DD-r2SCAN gives V_Si-Li_i in alpha-quartz O2Si (P3221, trigonal) (in its lowest form at each charge) (remark: the supercell may bias an open shell's anisotropy; not checked against measurements) a slope of the formation energy with tensile biaxial strain in the (001) plane (charge -2, Fermi level at the valence band top) of -90 meV/%, a slope of the formation energy with tensile strain under uniaxial stress along [100] (charge -2, Fermi level at the valence band top, minimum over orientations) of -71 meV/% and a slope of the formation energy with tensile strain under uniaxial stress along [100] (charge -2, Fermi level at the valence band top, maximum over orientations) of -12 meV/%.

HSE06 gives the Bi_Si defect in beta-N4Si3 (P63/m, hexagonal) (in its lowest form at each charge) (remark: the supercell may bias an open shell's anisotropy; not checked against measurements) a slope of the formation energy with tensile biaxial strain in the (001) plane (charge -2, Fermi level at the valence band top) of -410 meV/%, a slope of the formation energy with tensile strain under uniaxial stress along [100] (charge -2, Fermi level at the valence band top, minimum over orientations) of -269 meV/% and a slope of the formation energy with tensile strain under uniaxial stress along [100] (charge -2, Fermi level at the valence band top, maximum over orientations) of -2 meV/%.